Simulation summary

PBE predicts that P incorporated on the S sublattice in galena (PbS) (site fraction 1/16) has a substitution energy of 1.82 eV.
PBEsol predicts that Sb incorporated on the Te sublattice (site 4 of 5) in ordered Cd0.2Hg0.8Te [Cm] (site fraction 1/15) has a substitution energy of 0.77 eV.
MS2 gives P incorporated on the S sublattice in pyrite-type CuS2 (site fraction 1/16) (remark: doubtful: it includes the strain energy of another functional's geometry) a substitution energy of 0.26 eV.
PBEsol gives Zr incorporated on the Li sublattice in LiGa3 [Pm-3m] (site fraction 1/8) a substitution energy of -1.06 eV.
WC gives Ca incorporated on the Lu sublattice in LuYO3 [P3m1] (site fraction 1/6) (remark: doubtful: it includes the strain energy of another functional's geometry) a substitution energy of 4.18 eV.
PET-MAD-S 1.6 (machine-learned potential) gives Nb substituting for W in tetragonal WO3 [P4/ncc] (1 in 8) a substitution energy of 0.20 eV.
r2SCAN predicts that As incorporated on the S sublattice (next to 3 Ta) in TaMoS2Se2 [P3m1] (site fraction 1/8) (remark: doubtful: it includes the strain energy of another functional's geometry) has a substitution energy of 2.29 eV.
PBE predicts that S incorporated on the Se sublattice in OsSe2 [Pa-3] (site fraction 1/16) (remark: doubtful: it includes the strain energy of another functional's geometry) has a substitution energy of -0.37 eV.
RPBE predicts that Zn incorporated on the Au sublattice in RbAu [Pm-3m] (site fraction 1/16) (remark: doubtful: it includes the strain energy of another functional's geometry) has a substitution energy of 0.89 eV.
PET-OMat-S (machine-learned potential) predicts that Lu incorporated on the Y sublattice in Mg2YB6 [P2/m] (site fraction 1/4) has a substitution energy of -0.37 eV.
optB86b-vdW predicts that Zn incorporated on the Ag sublattice in NaAgSc2Te2Se2 [P4/mmm] (site fraction 1/4) (remark: doubtful: it includes the strain energy of another functional's geometry) has a substitution energy of -0.51 eV.
PBE predicts that Cd incorporated on the Cu sublattice in CuInS2 [P63/mmc] (site fraction 1/8) has a substitution energy of 0.52 eV.